Computed values

Task: estimate the RPBE ΔSCF on r2SCAN+rVV10 geometries result for a Cr atom (in C5CrO5; bonded to 5 C, and to Si and Ni of the surface) of reacted Cr(CO)6 (split into C5CrO5 (on Ni and Si) and CO (on Ni)) on clean NiSi(010) surface (indexed in Pnma with b as the shortest axis) (adsorbate coverage of 0.89 per nm²) (remark: not checked against measurements; the thin slab distorts; the surface is metastable, as it has a lower form; other products may be lower; less sure for a transition metal in a compound).
Answer: Cr 2p3/2 binding energy shift relative to Cr bonded to 6 C in gas-phase Cr(CO)₆, with the work function of the adsorbate-free surface added -2.43 eV

Task: estimate the PBEsol ΔSCF on r2SCAN+rVV10 geometries result for a Cr atom (in C5CrO5; bonded to 5 C, and to 3 Ru of the surface) of reacted Cr(CO)6 (split into C5CrO5 (on Ru) and CO (on Ru)) on 0.25 ML O(hcp)/Ru(0001)-(2×2) (adsorbate coverage of 0.99 per nm²) (remark: not checked against measurements; other products may be lower; less sure for a transition metal in a compound).
Answer: Cr 2p3/2 binding energy shift relative to Cr bonded to 6 C in gas-phase Cr(CO)₆, with the work function of the adsorbate-free surface added -2.32 eV

Task: estimate the r2SCAN ΔSCF on r2SCAN+rVV10 geometries result for a Cr atom (bonded to 6 C, and to 2 Al of the surface) of intact adsorbed Cr(CO)6 on bare RuAl (110) substrate (adsorbate coverage of 1.00 per nm²) (remark: not checked against measurements; at best metastable, as a reacted form is lower; less sure for a transition metal in a compound).
Answer: Cr 2p3/2 binding energy shift relative to Cr bonded to 6 C in gas-phase Cr(CO)₆, with the work function of the adsorbate-free surface added -2.96 eV, Cr 2p3/2 BE shift due to initial-state effects, relative to Cr with bonds to 6 C in Cr(CO)₆ vapor, with the adsorbate-free surface's WF added -0.27 eV and screening contribution to the Cr 2p3/2 binding energy shift with respect to Cr bound to 6 C in gaseous Cr(CO)₆, with the work function of the adsorbate-free surface added -2.69 eV